{"formula": "amorphous In-Ga-Zn-O (In:Ga:Zn = 10:1:1)", "case": "6 Ga atoms, sample 6, generated by quenching, no defect introduced", "xc": "r²SCAN", "remark": "such values missed their lab check; a learned potential made the glass", "avg. ⁷¹Ga QCC magnitude (C_Q, all sites) [MHz]": 16.6, "average magnitude of C_Q(⁷¹Ga) for the 4 Ga atoms bonded to 4 O [MHz]": 14.3}
{"formula": "amorphous In-Ga-Zn-O (In:Ga:Zn = 2:1:2)", "case": "14 Ga atoms, sample 6, generated by quenching, no defect introduced", "xc": "r²SCAN", "remark": "such values missed their lab check; a learned potential made the glass", "avg. ⁷¹Ga QCC magnitude (C_Q, all sites) [MHz]": 18.4, "average magnitude of C_Q(⁷¹Ga) for the 9 Ga atoms bonded to 4 O [MHz]": 16.5, "average magnitude of C_Q(⁷¹Ga) for the 5 Ga atoms bonded to 5 O [MHz]": 21.8}